Simulation summary

B2GP-PLYP-D3(BJ)//ωB97X-D3(BJ) run on gas-phase dissociative ionization e⁻ + ZrF(NMe2) → ZrF⁺ + NMe2 + 2 e⁻ (remark: not checked against measurements; a ground state's spin is unsure) finished: thermochemical threshold at 0 K = 10.61 eV
PBE0-D3(BJ)//ωB97X-D3(BJ) run on the gas-phase dissociative electron attachment e⁻ + WCp(CO)(NO) → W(CO)(NO)⁻ + Cp (remark: not checked against measurements; a ground state's spin is unsure) finished: thermochemical threshold at 0 K = 3.24 eV
ωB97M-V//ωB97X-D3(BJ) run on gas-phase dissociative electron attachment e⁻ + Ir(hfac)(C2H4)2 → Ir(C2H4)2⁻ + hfac, hfac: hexafluoroacetylacetonato (remark: not checked against measurements) finished: thermochemical threshold at 0 K = 3.32 eV
ωB97M-V//ωB97X-D3(BJ) run on electron-impact ion-pair formation from gas-phase SO2Cl2 giving SOCl2⁺ and O⁻ (remark: not checked against measurements) finished: thermochemical threshold at 0 K = 13.22 eV
PBE0-D3(BJ)//ωB97X-D3(BJ) run on the gas-phase dissociative electron attachment e⁻ + Ge(OH)(OtBu) → Ge(OtBu) + OH⁻ (remark: not checked against measurements) finished: thermochemical threshold at 0 K = 2.79 eV
ωB97M-V//ωB97X-D3(BJ) run on electron-impact ion-pair formation from gas-phase SeBr2 giving SeBr⁺ and Br⁻ (remark: not checked against measurements) finished: thermochemical threshold at 0 K = 7.79 eV
B2GP-PLYP-D3(BJ)//ωB97X-D3(BJ) run on ionizing collision of an electron with a free RuCl2Br molecule producing RuClBr + Cl⁺ + 2e (remark: not checked against measurements) finished: thermochemical threshold at 0 K = 15.42 eV
ωB97M-V//ωB97X-D3(BJ) run on ionizing electron–In(SiH3)3 collision producing In(SiH3)2 + SiH3⁺ + 2e in the gas phase (remark: not checked against measurements) finished: thermochemical threshold at 0 K = 10.62 eV